Computed values

With r2SCAN+rVV10, we obtain for Fe2Sb3 (R-3c) (-1.5% biaxial strain in the (0001) plane) a net spin moment of 0.82 Bohr magnetons per atom.
With DFT (PBEsol), we obtain for Fe3Co2Pd (P-3m1) a net spin moment of 2.01 Bohr magnetons per atom.
Calculations on CoNi4 (Immm, #71) with vdW-DF2 yield a net spin moment of 0.82 Bohr magnetons per atom.
With HISS, we obtain for Mn6ZnSn (Pm) (at 4 GPa) (remark: doubtful: the cells may be in different spin or electronic states, so their differences needn't come from the stated change) a net spin moment of 0.13 Bohr magnetons per atom.